Simulation summary

Si₄O₅N₂ on (001)-oriented Si, O atom (bonded to 2 Si at 1.63 to 1.65 Å with an angle of 120°; 5.2 Å from the defect's centre; 1.9 Å into the Si from the interface) at interstitial H (charge 0; spin moment 1 μB; 0.4 Å into the Si from the interface) in a stack / PBEsol ΔSCF on HSE06 geometries (remark: atoms' shifts narrowly missed their lab check; one small model of the interface; the mean of any spin-split line) / O 1s CLS vs. the same atom with the defect absent: 0.01 eV